hafnium zirconium nitride HfZr5N5 (C2/m), Li in an interstitial position
functional: r2SCAN
binding energy of one added Li atom: -3.27 eV
voltage for one added Li atom: -3.27 V
volume that one added Li atom takes up: 7.9 Å³
change of the cell's net moment with one Li atom added: 0.00 μB

B33 HfNi (Cmcm)
functional: r2SCAN
calculated band gap: 0.0 eV

sodium indium chloride Na3InCl6 (P-31c)
functional: r2SCAN+rVV10
volume: 25 Å³/atom

barium vanadium oxide Ba2V3O9 (Cc)
functional: r2SCAN+U
shear modulus: 39 GPa
Young's modulus: 102 GPa

yttrium nickel scandium fluoride Y7Ni4ScF32 (Cm)
functional: r2SCAN+U
shear modulus: 40 GPa
Young's modulus: 103 GPa

cesium silver scandium chloride Cs2AgScCl6 (Fm-3m), (111) slab
functional: HSE06, as a correction to r2SCAN+rVV10
remark: about 0.8 eV less on a face of like energy
ionisation energy by HSE06: 7.02 eV
electron affinity by HSE06: 2.13 eV

strontium indium oxide (SrIn2O4) (Fd-3m)
functional: r2SCAN
shear modulus: 31 GPa
Young's modulus: 86 GPa

molybdenum sulfoselenide (MoSeS) (P-3m1)
functional: HSE06+D3
energy of formation: -0.8 eV/atom

chalcopyrite zinc germanium diphosphide
functional: HSEsol
net moment: 0.0 μB/atom

scandium platinum telluride Sc4PtTe (P21/m), neutral vacancy on the Pt sublattice, at the Pt-rich extreme
functional: r2SCAN
defect formation energy: 3.6 eV

LiLaBi intermetallic (P63/mmc)
functional: r2SCAN+rVV10
net moment: 0.0 μB/atom

lutetium silver selenide LuAgSe2 (P212121)
functional: r2SCAN+rVV10
calculated band gap: 1.5 eV